orthorhombic Mo₃Pt₅ intermetallic [Cmmm, #65] was studied in r2SCAN, where its density ρ equals 17.23 g/cc, its mean distance to the closest neighbouring atom equals 2.727 Å, its cell length a equals 7.779 Å, its b-axis length equals 8.127 Å, its unit cell dimension c equals 3.852 Å and its minimum distance from Pt to any other atom equals 2.737 Å.
Within r2SCAN+D3(BJ), monoclinic WSeTe [C2/m, #12] (C2/m-ordered, unlike-pair fraction 55%) is found to have a density ρ of 9.334 g/cc, a mean distance to the closest neighbouring atom of 2.592 Å, a cell length a of 28.00 Å, a b-axis length of 3.419 Å, a unit cell dimension c of 5.911 Å and an angle between the a and c axes of the conventional cell of 100.8 °.
trigonal calcium silver tin antimonide (Ca₃Ag₂Sn₂Sb₄) [P3̄m1, #164] was studied in r2SCAN+rVV10, where its density ρ equals 5.462 g/cc, its mean distance to the closest neighbouring atom equals 2.955 Å, its cell length a equals 4.590 Å, its unit cell dimension c equals 17.67 Å and its Sb-site bond distance averaged over the first neighbor shell equals 2.981 Å.
orthorhombic zirconium tungsten vanadium sulfide (Zr₂WVS₈) [Pmm2, #25] was studied in r2SCAN+D3(BJ), where its density ρ equals 4.675 g/cc, its mean distance to the closest neighbouring atom equals 2.433 Å, its cell length a equals 3.348 Å, its b-axis length equals 12.14 Å, its unit cell dimension c equals 5.889 Å and its ⟨d⟩ from the V site to its 6 NNs equals 2.402 Å.
tetragonal Cr₂Au₃Cu intermetallic [P4/mmm, #123] was studied in PBEsol (remark: not the ground state), where its density ρ equals 13.73 g/cc, its mean distance to the closest neighbouring atom equals 2.696 Å, its cell length a equals 3.174 Å, its unit cell dimension c equals 9.099 Å and its ⟨d⟩ from the Au site to its 12 NNs equals 2.841 Å.
trigonal Nb₃TiC₂N₂ [P3m1, #156] was studied in r2SCAN, where its density ρ equals 7.350 g/cc, its mean distance to the closest neighbouring atom equals 2.174 Å, its cell length a equals 3.029 Å, its unit cell dimension c equals 10.77 Å and its ⟨d⟩ from the Ti site to its 6 NNs equals 2.181 Å.
Within r2SCAN, orthorhombic MgIr₂Sn₂ intermetallic [Pmmn, #59] is found to have a density ρ of 11.42 g/cc, a mean distance to the closest neighbouring atom of 2.695 Å, a cell length a of 4.317 Å, a b-axis length of 4.460 Å, a unit cell dimension c of 9.763 Å and a minimum distance from Ir to any other atom of 2.661 Å.
monoclinic potassium nickel platinum selenide (K₄NiPtSe₄) [Cm, #8] was studied in PBEsol, where its density ρ equals 4.531 g/cc, its mean distance to the closest neighbouring atom equals 2.751 Å, its cell length a equals 11.91 Å, its b-axis length equals 3.669 Å, its unit cell dimension c equals 12.18 Å and its angle between the a and c axes of the conventional cell equals 90.40 °.
Within r2SCAN, RhPdNi2Si2 [P4mm] is found to have a density ρ of 8.626 g/cc, a mean distance to the closest neighbouring atom of 2.325 Å, a cell length a of 3.482 Å, a unit cell dimension c of 6.080 Å and a ⟨d⟩ from the Si site to its 9 NNs of 2.424 Å.
Within r2SCAN+D3(BJ), monoclinic SnSSe [C2/m, #12] is found to have a density ρ of 5.159 g/cc, a mean distance to the closest neighbouring atom of 2.614 Å, a cell length a of 13.77 Å, a b-axis length of 3.746 Å, a unit cell dimension c of 6.472 Å and an angle between the a and c axes of the conventional cell of 117.6 °.
Within HSE06, rhombohedral Rh₄Sb₄SeS₃ [R3, #146] is found to have a density ρ of 8.009 g/cc, a mean distance to the closest neighbouring atom of 2.478 Å, a cell length a of 8.597 Å, a unit cell dimension c of 10.44 Å and a ⟨d⟩ from the Rh site to its 6 NNs of 2.525 Å.
tetragonal PrRhNiGeSb [P4/nmm, #129] was studied in PBEsol, where its density ρ equals 9.125 g/cc, its mean distance to the closest neighbouring atom equals 2.591 Å, its cell length a equals 4.228 Å, its unit cell dimension c equals 10.12 Å and its ⟨d⟩ from the Ge site to its 4 NNs equals 2.372 Å.
Within r2SCAN, Ta2Cr3Ru [R-3m] is found to have a density ρ of 12.21 g/cc, a mean distance to the closest neighbouring atom of 2.573 Å, a cell length a of 4.832 Å, a unit cell dimension c of 12.49 Å and a ⟨d⟩ from the Ru site to its 6 NNs of 2.506 Å.
Within r2SCAN, Ru5Si3 [Cmmm] is found to have a density ρ of 9.483 g/cc, a mean distance to the closest neighbouring atom of 2.518 Å, a cell length a of 6.097 Å, a b-axis length of 8.305 Å, a unit cell dimension c of 4.078 Å and a Ru-site bond distance averaged over the first neighbor shell of 2.681 Å.
Within PBEsol, orthorhombic RuRhCo₆ intermetallic [Pmm2, #25] is found to have a density ρ of 10.29 g/cc, a mean distance to the closest neighbouring atom of 2.447 Å, a cell length a of 2.550 Å, a b-axis length of 7.990 Å, a unit cell dimension c of 4.415 Å and a ⟨d⟩ from the Rh site to its 12 NNs of 2.548 Å.
Within HSE06, rhombohedral CdAlPS [R3m, #160] is found to have a density ρ of 3.732 g/cc, a mean distance to the closest neighbouring atom of 2.371 Å, a cell length a of 3.962 Å, a unit cell dimension c of 19.88 Å and a ⟨d⟩ from the Al site to its 4 NNs of 2.366 Å.